WC gives a (100)-oriented tetragonal CoPt3 surface in I4/mmm (film thickness 3.8 Å) a work function of 5.20 eV. HSE06 gives a (11-20)-oriented trigonal Ni3Ru5 surface in P3m1 (film thickness 4.0 Å) (remark: doubtful) a work function of 4.14 eV. LDA predicts that a two-dimensional (2D) nanosheet of monoclinic SSe3SnTi in Pm (number of layers: 1) (remark: doubtful) has a work function of 6.01 eV. PBEsol predicts that a (100)-oriented tetragonal GePt8 surface in I4/mmm (film thickness 16.5 Å) has a work function of 5.18 eV. r²SCAN predicts that a (110)-oriented tetragonal ScV2 surface in I4/mmm (film thickness 9.0 Å) has a work function of 4.00 eV. HSE06 predicts that a (110)-oriented cubic IrSr2 surface in Fm-3m (film thickness 7.6 Å) has a work function of 2.78 eV. PBEsol gives a thin film exposing the (101) face of AlY4Zn (ca. 10 Å thick, outermost yttrium exchanged for scandium) a work function of 3.22 eV. HSE06 gives a (100)-oriented tetragonal Ag3Pt surface in I4/mmm (film thickness 6.1 Å) a work function of 4.46 eV. TM gives the (010) surface of PtSTe in P21/m (13.6 Å film) a work function of 4.91 eV. PBEsol predicts that a (010)-oriented orthorhombic MnNi6Pt5 surface in Cmmm (film thickness 16.8 Å) has a work function of 5.35 eV. HSE06 gives a (010)-oriented monoclinic Al5Ti surface in C2/m (film thickness 12.8 Å) a work function of 3.92 eV. r2SCAN+SOC predicts that a (010)-oriented monoclinic MoTa surface in C2/m (film thickness 9.0 Å) has a work function of 4.64 eV. LDA predicts that a thin film exposing the (10-10) face of AuBi (ca. 12 Å thick, outermost bismuth exchanged for antimony) has a work function of 4.59 eV. HSEsol gives a (100)-oriented orthorhombic RhRu3 surface in Imm2 (film thickness 4.0 Å) a work function of 4.58 eV. HSE06 gives a (11-20)-oriented rhombohedral B3V surface in R-3m (film thickness 5.8 Å) a work function of 4.85 eV. WC gives the (110) surface of MnAl4 in I4/m (13.2 Å film) a work function of 3.99 eV. HSE06 gives a thin film exposing the (11-20) face of C2Y3 (ca. 7 Å thick, outermost yttrium exchanged for lutetium) (remark: doubtful: this k-mesh is coarse for a metal) a work function of 2.62 eV. PBEsol predicts that a (11-20)-oriented rhombohedral Al3Pd4Ti surface in R-3m (film thickness 8.7 Å) has a work function of 4.61 eV. mBEEF predicts that a (110) film of IrRh4 (about 8 Å thick ({210} on the underlying cubic axes), with Cu for the outermost Rh) has a work function of 4.69 eV. PBEsol gives a thin film exposing the (010) face of Al2Pt3ZnZr3 (~12 Å slab cut parallel to {10-10} of the hexagonal parent structure, with Ni occupying the outermost Pt sites) a work function of 3.89 eV. r²SCAN predicts that a (101)-oriented tetragonal B2Mn3 surface in P4/mbm (film thickness 7.7 Å) (remark: doubtful) has a work function of 4.17 eV. WC gives a (010)-oriented orthorhombic InRuZr surface in Cmcm (film thickness 11.8 Å) a work function of 3.52 eV. PBEsol predicts that a thin film exposing the (110) face of MgPd2Sc3 (ca. 12 Å thick, outermost magnesium exchanged for zinc) has a work function of 3.56 eV. PBEsol gives a thin film exposing the (110) face of Au3CuHf2 (ca. 7 Å thick, outermost gold exchanged for silver) a work function of 4.55 eV. r²SCAN predicts that a thin film exposing the (10-10) face of CaSn2 (ca. 12 Å thick, outermost tin exchanged for germanium) (remark: doubtful) has a work function of 4.34 eV. HSE06 predicts that a (100)-oriented tetragonal PtTa8 surface in I4/mmm (film thickness 4.8 Å) has a work function of 3.68 eV. r²SCAN predicts that a thin film exposing the (110) face of AuCa3Pd2 (ca. 7 Å thick, outermost gold exchanged for copper) has a work function of 3.10 eV. PBEsol gives a sheet of PdCo2Ta4Se12 a work function of 5.07 eV. WC gives a (0001)-oriented rhombohedral AuCo2Sc4 surface in R-3m (film thickness 21.3 Å) a work function of 1.97 eV. HISS gives a (10-10) film of PtAg5 (about 13 Å thick ({11-20} on the underlying hexagonal axes), with Au for the outermost Ag) (remark: doubtful) a work function of 5.00 eV. N12 gives a (010)-oriented monoclinic Au2NiPdSn6 surface in P21/c (film thickness 12.8 Å) a work function of 3.93 eV. HSE06 gives a (10-11)-oriented hexagonal Sb6Ti6Zr surface in P6/mmm (film thickness 8.6 Å) a work function of 4.08 eV.